We ran ωB97M-V/C-PCM//B3LYP-D4 on the H$_{3}$PO$_{4}$-aided reaction of liquid water with Si(SiH$_{3}$)$_{3}$-Br (a cluster model of silicon after a halogen etch) that breaks the Si-Br bond (3 added explicit waters, c(etchant) = 1 mol/L, along the associative path) (remark: this method missed its lab check; the change with temperature is unreliable; rough, as its top isn't a saddle) and found that its log10 of the reaction rate per bond in 1/s from the Eyring equation at 80 °C with 1 M etchant is 4.6 and its log10 of the reaction rate per bond in 1/s from the Eyring equation at 160 °C with 1 M etchant is 4.4. When HF-mediated Si–N bond scission in the SiCN model cluster Si(OH)$_{3}$-NHCH$_{3}$ in water (3 added explicit waters, c(etchant) = 1 mol/L, along the associative path) is calculated with DLPNO-CCSD(T)/CBS//B3LYP-D4 plus ωB97M-V/SMD solvation (remark: this method missed its lab check; the change with temperature is unreliable; ωB97M-V's Si-N barriers are far below those from measured etch rates), the log10 of the reaction rate per bond in 1/s from the Eyring equation at 80 °C with 1 M etchant is 9.9.